DFT results

| compound | symmetry | theory | Tl-site bond length averaged over the 14 nearest neighbours [Å] |
|---|---|---|---|
| CsTlLi2Sn2S4 | Cm | GGA-PBEsol | 3.643 |